* ring fragment cyclo[CH(SiI)CHCHCHCH] adsorbed on the Si-terminated Mo$_5$Si$_3$(110) facet: rev-vdW-DF2 (remark: a bond is so stretched that an adsorbate may be little more than its pieces) net Bader charge on the adsorbate -1.70 e, work function change on adsorption (one adsorbate per 1.01 nm²) -0.85 eV, highest harmonic wavenumber of the adsorbate 3089 cm-1
* 4H-SiC (P63mc), vacancy of Si next to interstitial O, on the quasi-cubic site of Si, net spin 1 μB at charge -1 and 0 μB at charge -2, in a metastable form at charge -1: HISS (remark: the same atoms are lower as another defect) mass-weighted displacement ΔQ between the charge states (-1/-2) 0.85 amu^½ Å, largest displacement of an atom between the charge states (-1/-2) 0.08 Å
* 2H-tungsten diselenide, V$_{Se}$-H$_{i}$ pair, 2H phase, experimental lattice parameters, 0 charge state, Cs symmetry: RPBE mean distance from H to 2 W neighbours (for the defect's H) 1.919 Å
* solid Cu(C5H2F7N2)2 (C5H2F7N2 has SMILES N=C(C(F)=C([NH-])C(F)(F)F)C(F)(F)F), molecular solid, space group: P$\bar{1}$, formula units per primitive cell: 4: r2SCAN+rVV10//rev-vdW-DF2 (remark: the same calculation in rev-vdW-DF2 missed its lab check on differences between like compounds; melting and decomposition are ignored) log10 of the vapor pressure in Pa (25 °C) -7.5, log10 of the vapor pressure in Pa (50 °C) -5.5, log10 of the vapor pressure in Pa (100 °C) -2.4, log10 of the vapor pressure in Pa (150 °C) -0.1, sublimation temperature at a vapor pressure of 1 Torr 485 K
* amorphous indium gallium zinc oxide with an atomic ratio of In:Ga:Zn = 4:2:3, Zn atom (neighbours O at 1.88, 2.12 and 2.12 Å; H at 1.57 Å; nearest metal In at 2.83 Å; 1.57 Å from the defect) at an O vacancy holding one H (charge 0; as H on metal; the missing O was bonded to 3 In and 1 Zn; nearest metals In at 1.9 Å, In at 2.4 Å, Zn at 2.5 Å, In at 2.6 Å and Zn at 3.6 Å): r2SCAN (remark: a learned potential made the glass; it may ionize in a larger cell; this form is never the stable one in HSE06) net s spin on the atom (in its PAW sphere) 0.012 electrons, net p spin on the atom (in its PAW sphere) 0.008 electrons, net d spin on the atom (in its PAW sphere) 0.007 electrons
* titanium nitride (Fm$\bar{3}$m, #225), ordered substitutional alloy with W occupying 1/8 of the Ti sites, neutral Ti7WN8 cell of symmetry Fm-3m, in tension along [100], other stresses relaxed: r2SCAN transverse strain (along [010], at 13.6% tensile strain) -2.0 %, transverse strain (along [010], at 15% tensile strain) -2.2 %, transverse strain (along [010], at 17.5% tensile strain) -2.5 %
* polar orthorhombic (Pca21) Hf0.5Zr0.5O2 with Sr on 3.12% of the cation sites and compensating vacancies on 1.56% of the O sites, (111) film at +1% biaxial strain, one quasi-random Zr16Hf15SrO63 cell, uniform polarization reversal with oxygen crossing the cation planes, through Pbcm: HSE06 on r2SCAN+rVV10 geometries calculated band gap (at the transition state) 4.98 eV
* RhAl (Pm-3m), Mn migration by the vacancy mechanism, on Al's site, paired with a vacancy of Al: optB86b-vdW on r2SCAN geometries (remark: not checked against measurements; activation energies built on it missed their lab check) migration barrier (in all three dimensions) 2.54 eV, top of the highest hop in which the guest moves (above the lowest guest-vacancy pair) 2.54 eV
* RuO$_3$* on Al/Ru-terminated RuAl(110): rev-vdW-DF2 (remark: this method missed its lab check; some starts fell apart, so it may be short-lived) adsorption energy (negative if bound) -5.36 eV, formation energy (against Ru(s), H2O(g) and H2(g)) 0.69 eV
* tetragonal perovskite barium titanate, Pd$_{i}$ center: r2SCAN with HSE06 band edges (remark: the perfect host is probably unstable at 0 K; a lower state may be missing; less sure for a partly filled d or f shell; a charge may not be stable; the host's gap is unsure) transition level above valence band (+3/+2) 0.42 eV, transition level below conduction band (+3/+2) 2.89 eV
* interstitial O near the interface of SiO$_2$ on the polar faces of 4H-SiC, 3.9 Å into the amorphous SiO$_2$ from interface 2, the C face, (000$\bar{1}$), of 4H-SiC against SiO$_2$, bonded to 2 Si at charge 0, bonded to 2 Si at charge -2: TASK (remark: one site in one model; includes a wider rearrangement of the stack; its rebonding leaves an atom further out short of a bond; the defect moves or rebonds away from this site; not converged with the cell's size; its depth differs with its charge; the same calculation in HSE06 missed its lab check) effective correlation energy U (charge -1) -0.45 eV
* wurtzite gallium nitride, Pt$_{i}$ center, charge +3, spin 1/2, about C1 symmetry, nucleus: Ga with 4 N at 1.93 to 1.98 Å, 4.32 Å from the atom with the most spin: HSE06 (remark: this charge is never the stable one; the isotropic part lacks core polarization) isotropic ⁶⁹Ga hyperfine coupling a 85.7 MHz, axial ⁶⁹Ga hyperfine coupling b (A∥ = a + 2b) 15.4 MHz